First-principles data

| Compound | Space group | Theory | Magnetic anisotropy constant [MJ/m³] | Magnetic anisotropy energy [meV per magnetic atom] |
|---|---|---|---|---|
| Co6Ge2B | Amm2 | r2SCAN + SOC | 0.10 | 0.010 |